First-principles data

* zeta′-Au₅Sn, tantalum substitutional on gold (next to 10 Au and 2 Sn), site fraction 1/20: DFT-r2SCAN average DOS within approximately ±0.4 eV of the Fermi level 0.334 states/eV per atom
* Y₂Ni₄ZnAs₃ [C222], gold substitutional on nickel (site 2 of 3), site fraction 1/12: DFT (LDA) average DOS within approximately ±0.4 eV of the Fermi level 0.524 states/eV per atom
* Co₃Ga₄ (0001) surface [R3̄m], 12.8 Å thick: DFT-PBEsol specific surface energy 1.53 J m⁻²
* Sc₆P₂Te₃S [P1̄]: DFT-r2SCAN unit-cell parameter a 3.892 Å, length of lattice vector b 8.004 Å, unit-cell parameter c 8.899 Å
* Cu6Zn5Ge [P2/m]: DFT-PBEsol bulk elastic modulus 133 GPa
* FeZn₃ [I4/mmm]: DFT-PBEsol average DOS within approximately ±0.4 eV of the Fermi level 0.556 states/eV per atom, spin polarization P close to the Fermi level -37.06 %, maximum local spin moment 1.496 μ_B
* BaScP [P4/nmm]: PET-MAD-S 1.6 (machine-learned potential) bulk elastic modulus 26 GPa
* In₃BiSe [P2₁/m]: DFT-PBEsol Voigt–Reuss–Hill shear modulus 11.97 GPa, E_VRH 31.04 GPa, Poisson's ratio νH in the Hill approximation 0.296, polycrystalline longitudinal sound velocity 2.390 km/s, aggregate shear-wave velocity VS 1.286 km/s, Debye characteristic temperature from elastic data 139.1 K
* BaSr₂FeSn₂O₉ [P3̄m1]: DFT-r2SCAN net magnetic moment μ 0.27 μB per atom
* WAlO₄ [C2/m], selenium substitutional on oxygen (site 3 of 3), site fraction 1/24: DFT-r2SCAN substitution energy 7.89 eV
* LiBaBiCl₆ [P312]: DFT-r2SCAN bulk elastic modulus 25 GPa
* SrAgCuGe₂ [F222]: DFT-HSE06 calculated E_gap 0.00 eV
* HfCoSi₃ [Cmmm]: BEEF-vdW (remark: doubtful: it includes the strain energy of another functional's geometry) enthalpy of formation -0.54 eV atom⁻¹
* La₃Zn₂ (110) surface [I4/mmm], 7.9 Å thick: r2SCAN+SOC calculated E_gap 0.00 eV
* Hg3Zn2Se5 [Cm], neutral Zn vacancy (site 2 of 2), 30-atom cell: TM calculated largest Eg near the Fermi energy 0.229 eV, calculated energy gap between occupied and unoccupied states 0.000 eV
* V₃C (010) surface [Pnma], 13.1 Å thick: DFT-HSE06 (remark: doubtful: it includes the strain energy of another functional's geometry) specific surface energy 3.13 J m⁻²
* RbNbAsO₅Cl [P4/nmm], neutral vacant rubidium site, 36 atoms/cell: DFT-r2SCAN M_tot per cell 1 μ_B, maximum local spin moment 0.199 μ_B
* Ti₃Au₂In [P4/mmm], neutral titanium on the indium site, 24-atom supercell, elemental reference states: DFT-PBEsol ΔEf 0.40 eV
* BaAuO₂ (110) surface [C2/m], 8.8 Å thick: r2SCAN+D3(BJ)-ATM vacuum work function 5.12 eV
* orthorhombic copper germanium selenide [Imm2], ruthenium substitutional on copper, site fraction 1/10: SOGGA11 (remark: doubtful: it includes the strain energy of another functional's geometry) substitution energy 1.49 eV
* Zr₂N₂O (100) surface [I4/mmm], 6.0 Å thick: DFT-HSE06 VBM depth below vacuum 5.25 eV
* RbIn₅S₈ [C2/m], chlorine substitutional on sulfur (site 4 of 4), site fraction 1/16: r2SCAN+SOC (remark: doubtful: it includes the strain energy of another functional's geometry) substitution energy 0.06 eV
* RhPdZnGa [P4mm]: DFT-r2SCAN mean atomic volume 13.7 Å³ per atom
* In₄P₂AsSb [Pmm2], germanium substitutional on phosphorus (site 3 of 3), site fraction 1/8: DFT-HSE06 (remark: doubtful: it includes the strain energy of another functional's geometry) substitution energy 1.33 eV
* Pt₈Ge (110) surface [I4/mmm], 11.7 Å thick: DFT-r2SCAN calculated E_gap 0.00 eV
* CrPd₁₂Sn₃ [P4/mmm], neutral vacant tin site (site 2 of 2), 32 atoms/cell: DFT-PBEsol average DOS within approximately ±0.4 eV of the Fermi level 0.783 states/eV per atom, spin polarization P close to the Fermi level 25.47 %, M_tot per cell 5.082 μ_B, maximum local spin moment 2.838 μ_B
* Cs2GeBr3Cl2I [Cm]: DFT-r2SCAN aggregate shear-wave velocity VS 1.242 km/s, Debye characteristic temperature from elastic data 124.8 K
* Sr2AgCuO4 [P4/mmm]: SevenNet-0 (machine-learned potential) bulk elastic modulus 87 GPa
* D022 VPt3 [I4/mmm], Ir substituting for V, 1 in 8: DFT-r2SCAN substitution energy 1.95 eV
* MgRuCoSi (110) surface [F4̄3m], 6.2 Å thick: DFT-PBEsol average DOS within approximately ±0.2 eV of the Fermi level 1.144 states/eV per atom
* Sc₂Pd₂Pt₂Zn₃ [Cm]: rSCAN reflectance at 589 nm 57.24 %, real refractive index (589 nm) 2.389, extinction coefficient at 589 nm 3.296, real refractive index (193 nm) 1.514, extinction coefficient at 193 nm 2.117
* ZrTa₃V₈ [P3m1], neutral vacant vanadium site (site 1 of 4), 36 atoms/cell: DFT-HSE06 average DOS within approximately ±0.4 eV of the Fermi level 0.920 states/eV per atom